| compound | symmetry | method | result |
|---|---|---|---|
| orthorhombic Zr2Co | Pnma | r2SCAN | NN Zr–Co separation 2.47 Å |
| orthorhombic Y3Zn2Al3 | Cmcm | r2SCAN | NN Zn–Al separation 2.57 Å; NN Y–Al separation 3.09 Å |